Computed values

## amorphous In-Ga oxide (In:Ga = 2:1), Ga atom (bonded to 5 O; 3.55 Å from the defect) at an O vacancy holding two H (charge 0; as two H on metals; the missing O was bonded to 2 In and 1 Ga; nearest metals Ga at 1.9 Å, In at 2.0 Å, In at 2.1 Å, In at 3.4 Å and In at 3.8 Å)
r2SCAN meta-GGA results
remark: not checked against measurements; a learned potential made the glass; the structure isn't a minimum in HSE06; includes a lasting rearrangement of the glass; with the core hole its sign may differ
initial-state Ga 1s binding energy relative to the average for gallium in the defect-free film: -0.06 eV
initial-state ΔBE(Ga 1s) vs. the same atom without the defect: 0.06 eV

## reaction [CeF4(H2O)4](aq) ⇌ [CeF4(OH)(H2O)2]⁻(aq) + H2O + H⁺(aq)
PBE0-D3(BJ)/SMD//B3LYP-D4 with no outer waters and a literature proton hydration energy results
remark: the same calculation in ωB97M-V/SMD missed its lab check; the method's mean absolute error on like measurements is 4.1 log units
negative base-10 logarithm of the acid dissociation constant at 25 °C: 7.1

## Al/Al(111), single adatom at an A-type step with alternating Al and Mg edge atoms
transition-state theory on RPBE with r²SCAN+rVV10's prefactor results
remark: the same calculation in r2SCAN+rVV10 missed its lab check on barriers; the adatom is metastable, as it's lower once it enters or rearranges the surface; the added element's arrangement is assumed
downhill hop rate across the step edge, per path, 25 °C: 78 s⁻¹
downhill hop rate across the step edge, per path, 100 °C: 14000 s⁻¹
downhill hop rate across the step edge, per path, 250 °C: 4.9e+06 s⁻¹
downhill hop rate across the step edge, per path, 400 °C: 1.3e+08 s⁻¹

## clean W(110), Cl atom (bonded to 3 W of the surface; one of 4 alike) of reacted SnCl4 (split into Sn (on W) and 4 × Cl (on W)), coverage 0.88 per nm²
PBEsol ΔSCF on r²SCAN+rVV10 geometries results
remark: its lab check passed, but had no case like this; other products may be lower
Cl 2p3/2 core-level binding energy relative to E$_{F}$ (calibrated against one experimental peak): 199.64 eV

## amorphous InGaO_x (In/Ga = 1/1), O atom (bonded to 2 In and 1 Ga; 2.78 Å from the defect) at an O vacancy (charge 0; the missing O was bonded to 3 In and 1 Ga; nearest metals Ga at 1.5 Å, In at 2.0 Å, In at 2.4 Å, In at 2.5 Å and Ga at 3.5 Å)
HSE06 on r²SCAN geometries results
remark: such values missed their lab check; a learned potential made the glass
¹⁷O C_Q: 6.52 MHz

## cluster of 6 Mg atoms on α-cristobalite SiO$_{2}$(101) terminated by 2.4 OSi(CH3)3 and 2.4 OH groups per square nanometer, lowest form found, unreacted with the surface
rev-vdW-DF2 results
remark: the same calculation in r2SCAN+rVV10 missed its lab check; may include a change of the surface itself; an atom lies within the surface; rests on an intact structure that is metastable against reacting with the surface
excess energy per atom relative to the bulk metal: 0.97 eV
average energy per atom needed to remove all atoms of the cluster from the surface to vacuum as free atoms: 0.40 eV
energy to split into supported clusters of 3 and 3 atoms: 0.73 eV

## gas-phase dissociation SiF4(NHMe2) → SiF4 + HNMe2
CCSD(T)//ωB97X-D3(BJ) results
remark: not checked against measurements
D_0: 0.52 eV

## amorphous GaZnO_x (Ga/Zn = 1/2), O atom (neighbours Ga at 1.83 Å (which has 5 O), Zn at 1.92 Å (4 O), Zn at 1.93 Å (3 O); 2.93 Å from the defect) at an O vacancy (charge 0; the missing O was bonded to 1 Ga and 3 Zn; nearest metals Zn at 1.4 Å, Zn at 1.8 Å, Zn at 1.8 Å, Ga at 3.2 Å and Zn at 3.2 Å), 1 eV broadening, energy scale calibrated to ZnO's measured peak
LAK with a full core hole on r²SCAN geometries results
remark: not checked against measurements; a learned potential made the glass; includes a lasting rearrangement of the glass
cross section at the 1st of 2 maxima in the O K-edge NEXAFS spectrum: 1.11 Mb
oxygen K-edge photoabsorption cross section at peak 2 of 2: 0.36 Mb

## hydrogenated amorphous carbon (a-C:H) with 36% H (modelled as C96H54), reaction C=C + HBr → C(Br)-CH of one molecule with one C=C bond, at one 1.34 Å bond picked as typical, with the attacked C bonded to 1 H and 2 C, and the double bond's other C to 3 C at angles of 113° and 127° to the bond
r²SCAN+rVV10 results
remark: barely checked against measurements; the glass is a bond-switching model; probably about 0.2 eV too low, to judge by coupled cluster on molecules; the highest of 2 saddles
reaction barrier measured from the free molecule and the empty glass: 1.58 eV

## gaseous Mn(OH)(acac), name: (acetylacetonato)(hydroxo)manganese
ωB97M-V without VV10//ωB97X-D3(BJ) results
magnitude of the dipole moment: 4.19 D

## β-Si$_{3}$N$_{4}$(0001) with surface group densities of 6.0 nm⁻² for NH$_{2}$ and 6.0 nm⁻² for NH, etch step (*N)2(*NH)SiBr + H2O(g) → (*N)2(*NH)Si(OH) + HBr(g) (H2O replacing Br), 1.50 nm² cell
HSE06-D3(BJ)//r²SCAN+rVV10 with a ωB97M-V cluster correction results
remark: r2SCAN+rVV10 missed its lab check on barriers; the saddle may be that of another motion
activation energy from the adsorbed state: 1.61 eV
TS energy relative to isolated reactants: 1.14 eV
reverse barrier from the adsorbed products: 1.45 eV

## rhombohedral lanthanum aluminate, missing Al atom, net spin 1 μB at charge 0 and 0 μB at charge -1
HSE06 + one-dimensional multiphonon theory results
remark: the same atoms are lower as another defect; one charge is never the lowest (negative U); from an extrapolated curve; near or past the s-wave limit, so it only shows fast capture; such values missed their lab check badly, and real capture can be far faster
σ$_{p}$(T = 300 K) for direct multiphonon capture of a hole at a defect of charge -1: 6.2e-14 cm²
σ$_{p}$(T = 150 K) for direct multiphonon capture of a hole at a defect of charge -1: 1.4e-13 cm²
σ$_{p}$(T = 450 K) for direct multiphonon capture of a hole at a defect of charge -1: 3.8e-14 cm²
nonradiative hole capture coefficient at room temperature, direct multiphonon emission, for a centre initially in charge state -1: 4.5e-07 cm³/s
apparent activation energy E$_{σ}$ for hole capture at charge -1, from the cross-section near 300 K: -0.03 eV